Calculated properties

Crystal; Symmetry; Method; E_f [eV atom⁻¹]
cubic Co₂PdTe₄; Fd3̄m, cubic; r²SCAN; -0.22